{"compound": "rhombohedral ErRbS2", "space_group": "R-3m, rhombohedral", "system": "+1% uniaxial strain along [1-100]", "method": "hybrid DFT (HSE06)", "remark": "doubtful: the run may have ended in a false, metastable or unconverged electronic or spin state", "max. atomic spin moment ms [Bohr magnetons]": 2.959}
{"compound": "trigonal ordered In0.5Al0.5P", "space_group": "P3m1, trigonal", "method": "AK13", "direction-averaged hole mass mh (harmonic mean) [m0]": 0.450}
{"compound": "rhombohedral Al3Cu3Ru", "space_group": "R3m, rhombohedral", "method": "DFT (r2SCAN)", "electronic density of states near the Fermi level (within about 0.2 eV) [states/eV per atom]": 0.530}
{"compound": "rhombohedral Al5Bi4In2P3", "space_group": "R3m, rhombohedral", "method": "DFT (r2SCAN)", "volume [A^3/atom]": 28.3}